formula  space group  system  functional  result
Pt2GeSi  P21/m  (010) surface, 7.4 Å film  PET-OMat-S (machine-learned potential)  specific surface energy 1.2 J m⁻²
BiSc3Se2Te2S2  -  atomically thin sheet  GGA-PBE  E_form -1.2 eV/atom
InSb  -  (110) film, about 9 Å thick, with P for the outermost Sb  HSE06@PBE  valence band maximum below the vacuum level 5.1 eV
ordered Hf0.5Zr0.5  #187  (0001) biaxial strain, ε∥ = -3%  GGA-PBEsol  a 3.076 angstrom; unit cell dimension c 5.174 angstrom